Computed values

1. bixbyite In₂O₃, Os_In center, charge +3, spin 1, on the In site with 6 O at a mean 2.19 Å, about C2 symmetry, nucleus: In with 6 O at 2.08 to 2.43 Å, 3.43 Å from the atom with the most spin, mean of 2 alike: PBEsol on HSE06 geometries (remark: the sign means little, as η is near 1) quadrupolar coupling constant C_Q of ¹¹⁵In -65.6 MHz